First-principles data

crystal, symmetry, functional, harmonic mean of the directional hole effective masses [m0]
boron antimonide, P4_2/mnm, TASK, 0.236
Ca3OTe2, P-3m1, PBEsol, 0.329